PBE0-D3(BJ) on r²SCAN+rVV10 geometries gives the reaction Si-O + CH3OH → Si-OCH3 + H-O of one molecule with one Si-O bond in borophosphosilicate glass (Si28B6P4O75, B:P:Si = 3:2:14) (one bond chosen as representative, 1.6 Å long, coordination 4 O at the attacked Si and 2 Si at the leaving O, angle at that O 138°) (remark: the glass is a bond-switching model; a higher saddle may lie on the way) a theoretical band gap E_g at Γ for the transition structure of 7.55 eV.

PBE0-D3(BJ) on r²SCAN+rVV10 geometries predicts that the reaction Si-CH3 + CH3OH → Si-OCH3 + CH4 of one molecule with one Si-CH3 bond in porous methylated silica glass (SiCOH) containing two CH3 groups per three Si (modeled by Si27C18O45H54) (a single typical 1.83 Å bond between the attacked Si (bound to 3 O, 1 C) and the leaving C (bound to 3 H, 1 Si, angles to the bond 110°, 110°, 112°)) (remark: the glass is a bond-switching model) has a theoretical E_g(Γ) before the molecule arrives of 7.82 eV, a theoretical Γ-point band gap of the supercell in the pre-reaction complex of 7.08 eV, a theoretical band gap E_g at Γ for the transition structure of 7.19 eV and a theoretical Γ-point band gap of the product supercell of 7.73 eV.

PBE0-D3(BJ) on r²SCAN+rVV10 geometries predicts that the reaction Zn-O + H2 → Zn-H + H-O of one molecule with one Zn-O bond in amorphous ZnSnO3 (at one 2.07 Å bond picked as typical, with the attacked Zn bonded to 4 O, and the leaving O to 3 Zn and 1 Sn at angles of 80°, 109° and 125° to the bond) (remark: a learned potential made the glass; reducing the cations instead may be far more favourable) has a theoretical Γ-point band gap of the product supercell of 2.52 eV.

PBE0-D3(BJ) on r²SCAN+rVV10 geometries predicts that the reaction Ti-O + HCl → Ti-Cl + H-O of one molecule with one Ti-O bond in SrTiO3 (amorphous) (one representative bond, r = 1.8 Å, attacked atom Ti (neighbors O ×4), leaving atom O (neighbors Ti ×1, Sr ×3, angles to the bond 109°/114°/124°)) (remark: a learned potential made the glass) has a theoretical E_g(Γ) before the molecule arrives of 5.25 eV.

PBE0-D3(BJ) on r²SCAN+rVV10 geometries predicts that the reaction Si-O + HCl → Si-Cl + H-O of one molecule with one Si-O bond in densified amorphous SiO2 (at one 1.65 Å bond picked for a low product, with the attacked Si bonded to 4 O, and the leaving O to 2 Si at an angle of 123° to the bond) (remark: the glass is a bond-switching model) has a theoretical E_g(Γ) before the molecule arrives of 8.34 eV, a theoretical Γ-point band gap of the supercell in the pre-reaction complex of 7.62 eV, a theoretical band gap E_g at Γ for the transition structure of 7.90 eV and a theoretical Γ-point band gap of the product supercell of 8.00 eV.

PBE0-D3(BJ) on r²SCAN+rVV10 geometries gives the reaction In-O + HBr → In-Br + H-O of one molecule with one In-O bond in amorphous InGaZnO4 (at one 2.07 Å bond picked for a low product, with the attacked In bonded to 6 O, and the leaving O to 1 Ga and 2 In at angles of 98° and 159° to the bond) (remark: a learned potential made the glass) a theoretical E_g(Γ) before the molecule arrives of 3.42 eV.

PBE0-D3(BJ) on r²SCAN+rVV10 geometries predicts that the reaction Sn-O + H2 → Sn-H + H-O of one molecule with one Sn-O bond in amorphous SnO2 (at one 2.05 Å bond picked for a low transition state, with the attacked Sn bonded to 5 O, and the leaving O to 3 Sn at angles of 102° and 131° to the bond) (remark: a learned potential made the glass; reducing the cations instead may be far more favourable; the attacked bond doesn't fully break) has a theoretical Γ-point band gap of the product supercell of 3.12 eV.

PBE0-D3(BJ) on r²SCAN+rVV10 geometries predicts that the reaction Si-C + CH3OH → Si-OCH3 + H-C of one molecule with one Si-C bond in a-SiC:H (42 at.% H, Si40C44H60) (one scissile bond of 1.88 Å picked for a low-energy TS, attacked Si centre bearing 4 C, departing C bearing 4 Si at 85°, 119° and 137° to the scissile bond) (remark: the glass is a bond-switching model; the attacked bond doesn't fully break) has a theoretical band gap E_g at Γ for the transition structure of 4.48 eV and a theoretical Γ-point band gap of the product supercell of 4.47 eV.

PBE0-D3(BJ) on r²SCAN+rVV10 geometries predicts that the reaction Si-O + H2 → Si-H + H-O of one molecule with one Si-O bond in Zn2SiO4 (amorphous) (one reaction site chosen for a low transition state: 1.6 Å bond, attacked Si 4-fold coordinated by O, leaving O linked to 1 Si and 1 Zn at 109° from the bond) (remark: a learned potential made the glass) has a theoretical E_g(Γ) before the molecule arrives of 4.84 eV and a theoretical Γ-point band gap of the supercell in the pre-reaction complex of 4.94 eV.